Simulation summary

defect complex V_O + 2 F near the heterointerface of an amorphous HfO₂ film on amorphous In₃GaZn₂O₈, 0.1 Å into the a-HfO₂ from interface 1 | HISS (remark: one site in one model; not checked against measurements) | E_B (positive = exothermic binding) from 2 atomic F, same charge 0 on both sides of the reaction: 11.45 eV